Calculated properties

Compound & Space group & Case & Functional & Remark & Result \\
\hline
rhombohedral BaSrPBr & R3m, No. 160 & - & r²SCAN & doubtful & hole conductivity effective mass (directional harmonic mean) 1.759 m₀ \\
cubic RhPt3 & Pm-3m, No. 221 & - & PBEsol+DMFT & - & calculated band-gap energy 0.00 eV \\
tetragonal Rh4NiAl5 & P4/mmm, No. 123 & - & optB88-vdW & - & calculated band-gap energy 0.00 eV \\
rhombohedral In6WO12 & R-3, No. 148 & (11-20) biaxial strain, ε = -0.75% & HSE & - & calculated min. direct gap 3.824 eV; elastic strain energy 1.363 meV atom⁻¹; mean in-plane normal stress in the tension-positive convention -2.083 GPa \\
monoclinic Cs4CdZnSn2 & C2/m, No. 12 & - & r²SCAN & - & transverse elastic wave velocity in the polycrystal 0.985 km s⁻¹; Debye temperature from elastic wave velocities 92.34 K \\
tetragonal tungsten monocarbide & P4/nmm, No. 129 & - & HSE & - & average DOS within approximately ±0.2 eV of the Fermi level 0.378 states/eV per atom; Fermi velocity averaged over the Fermi surface 9.052 10⁵ m/s \\
rhombohedral Al6Si5 & R-3c, No. 167 & - & r²SCAN & - & electron band mass 0.25 m₀ \\
monoclinic Ni2Cu3Pt3Al2 & Pm, No. 6 & - & r²SCAN & - & E_form -0.26 eV atom⁻¹ \\